Task: estimate the HISS result for the (110) surface of Cd2Mn3O8 (C2/m) (15.1 Å film) (remark: not the ground state).
Answer: magnetic moment 0.7 μB/atom

Q: What does MS0 give for Cl_{O} in rhombohedral perovskite CuLaO3 (1 out of 24) (remark: doubtful: it includes the strain energy of another functional's geometry)?
A: The substitution energy is 2.4 eV.

Q: What does HSE give for V_{N} (q = 0) (next to 1 Ga and 3 In) in AlGaIn4N6 (P3, No. 143) (supercell size: 36 atoms)?
A: The calculated widest gap near the Fermi level is 2.061 eV and the calculated gap between filled and empty levels is 0.000 eV.

Task: estimate the DFT-LDA result for Sn_{Si} in ilmenite-type zinc metasilicate (R-3, No. 148) (25% Sn substitution).
Answer: calculated widest gap near the Fermi level 3.225 eV and calculated gap between filled and empty levels 3.225 eV